compound & space group & functional & result \\
\hline
(112̄0) 3R-niobium disulfide surface & - & r2SCAN+rVV10 & surface energy 1.4 J/m² \\
Ac2O3 & P-3m1 & r2SCAN meta-GGA & ε_elec from r2SCAN 4.19 \\
OsCd₈Hg₃Te₁₂ & P1, no. 1 & r2SCAN+rVV10 & maximum local magnetic moment 0.98 Bohr magnetons; saturation magnetic polarisation J_s 0.00 T; energy change from FM to the most stable non-FM ordering -12 meV per magnetic atom \\
Ge2Te3 & R-3m & rev-vdW-DF2 & density ρ 6.43 g/cm3; ΔE vs. competing phases 54 meV/atom; density of states at the Fermi level 0.63 per eV per atom \\